DFT results

| Compound | Symmetry | Method | Remark | Result |
|---|---|---|---|---|
| Al$_2$SeS | R3m, rhombohedral | SCAN+rVV10 | doubtful: it relaxed to a cell whose proportions differ from the given one's by over 8% | hole eff. mass (directional harmonic avg.) 0.189 mₑ |
| Ba$_3$SrAsSbBr$_2$ | Pm, monoclinic | r2SCAN | doubtful | hole eff. mass (directional harmonic avg.) 0.759 mₑ |
| LiBaScP$_2$ | I$\bar{4}$m2, tetragonal | TASK | - | hole eff. mass (directional harmonic avg.) 0.786 mₑ |
| Ti$_3$Pt$_3$Ge$_2$Pb | I$\bar{4}$m2, tetragonal | mBJ | - | hole eff. mass (directional harmonic avg.) 0.649 mₑ |
| KNa$_2$ZnH$_5$ | Immm, orthorhombic | TASK | - | hole eff. mass (directional harmonic avg.) 0.613 mₑ |
| FrCsIn2S4 | C2 | TASK | - | hole eff. mass (directional harmonic avg.) 1.795 mₑ |
| Li$_2$SiO$_3$ | Cc, monoclinic | TASK | doubtful | hole eff. mass (directional harmonic avg.) 7.846 mₑ |
| Cs$_2$Li$_2$SeTe | P4mm, tetragonal | r2SCAN | - | hole eff. mass (directional harmonic avg.) 0.915 mₑ |
| Cu$_2$ZnHfS$_4$ | I$\bar{4}$2m, tetragonal | LDA | doubtful | hole eff. mass (directional harmonic avg.) 1.784 mₑ |
| Na2TlPSe4 | I-42m | r2SCAN | doubtful | hole eff. mass (directional harmonic avg.) 1.625 mₑ |
| Sr$_2$Nb$_2$O$_7$ | C2/m, monoclinic | r2SCAN | - | hole eff. mass (directional harmonic avg.) 1.977 mₑ; polycrystalline shear modulus in the Voigt-Reuss-Hill approximation 21.97 GPa; Hill-averaged Young's modulus 60.47 GPa; Poisson's ratio (Voigt–Reuss–Hill average) 0.376; v$_L$ (polycrystal) 5.265 km/s |
| trigonal CsIrS2 | P-3m1 | r2SCAN+SOC | - | hole eff. mass (directional harmonic avg.) 1.103 mₑ |
| Be$_2$Zn$_3$Se$_4$Te | R3m, rhombohedral | vdW-DF-cx | - | hole eff. mass (directional harmonic avg.) 0.331 mₑ |
| AuLi$_2$PSe$_4$ | I$\bar{4}$2m, tetragonal | PBEsol+D4 | - | hole eff. mass (directional harmonic avg.) 0.930 mₑ; frequency of the highest optical mode at Γ in the computed cell 420.1 cm-1 |
| Cu$_2$B$_2$S$_3$Se | C2, monoclinic | PBEsol | - | hole eff. mass (directional harmonic avg.) 0.442 mₑ; polycrystalline shear modulus in the Voigt-Reuss-Hill approximation 63.24 GPa; Hill-averaged Young's modulus 161.6 GPa; Poisson's ratio (Voigt–Reuss–Hill average) 0.277; v$_L$ (polycrystal) 6.632 km/s |
| BeCdSe2 | Pmc21 | LDA | - | hole eff. mass (directional harmonic avg.) 0.339 mₑ |